Simulation summary

| Formula | System | Method | Remark | Common logarithm of the reaction frequency per free site in s⁻¹ at 25 °C, gas supplied at 1 Torr | Common logarithm of the reaction frequency per free site in s⁻¹ at 250 °C, gas supplied at 1 Torr | Common logarithm of the reaction frequency per free site in s⁻¹ at 600 °C, gas supplied at 1 Torr | log10 of the rate constant (s⁻¹) from the adsorbed state at 25 °C | log10 of the rate constant (s⁻¹) from the adsorbed state at 250 °C |
|---|---|---|---|---|---|---|---|---|
| Si(111) with one H on each top Si atom | etch step (*Si)GeH(OH)2 + HF(g) → *SiH + GeHF(OH)2(g) (HF breaking the last Ge-Si back bond), 1.15 nm² slab cell | transition-state theory on RPBE//r²SCAN+rVV10 | r2SCAN+rVV10 missed its lab check on barriers | -24.5 | -13.0 | -6.7 | -17.6 | -4.6 |